rVV10 gives Al5Co4NbTi2 (space group #6) (-2.25% isotropic strain within the (100) plane) a DOS within ~0.4 eV of E_F of 0.769 states/eV per atom.